InGa2Sb3 in I-4m2 by PBEsol -> volume 30.5 Å³ per atom
rhombohedral BiAlO3 by r²SCAN+D3(BJ) -> formation energy -2.32 eV per atom
Y4Si2N in I4/mmm by PBEsol -> elastic constant C33 162.7 GPa, elastic constant C44 34.77 GPa, Poisson's ratio (Hill average) 0.266, longitudinal speed of sound in a polycrystal 5.875 km/s, transverse speed of sound in a polycrystal 3.320 km/s, elastic Debye temperature 392.6 K
InAu2Bi in Pm, pressurized to 2 GPa by LDA -> density of states within about 0.2 eV of the Fermi level 0.388 states/eV per atom, mean Fermi velocity 9.496 10⁵ m/s
Ag3Y6Al2In in Immm, on the lattice of Mg3Y6Al2In by PET-OMat-S (machine-learned potential) -> lowest optical phonon at the zone centre (negative if imaginary) 27.75 cm⁻¹
LiNi2P2 in I4/mmm, (001) plane strained biaxially by +3% by r2SCAN -> density of states within about 0.2 eV of the Fermi level 0.482 states/eV per atom, energy relative to the unstrained cell 14.13 meV/atom, mean in-plane stress, positive in tension 5.740 GPa
NbZrMo4 in F-43m by MACE-MPA-0 (machine-learned potential) (remark: without LO-TO splitting) -> highest zone-center phonon frequency 224 cm⁻¹
YScCuAg in P4mm by PET-MAD-S 1.6 (machine-learned potential) -> lowest optical phonon at the zone centre (negative if imaginary) 85.62 cm⁻¹
TiIr2In in P4/mmm by PBEsol -> volume 15.5 Å³ per atom
LiO8 in Cm, pressurized to 3 GPa by PET-OMAD-S (machine-learned potential) -> lowest optical phonon at the zone centre (negative if imaginary) -58.13 cm⁻¹
GeSbTe3 in R-3 by HSE12s -> calculated smallest direct gap 0.239 eV
BaMg2Sb2 in I4/mmm by PBEsol (remark: without LO-TO splitting) -> highest zone-center phonon frequency 260 cm⁻¹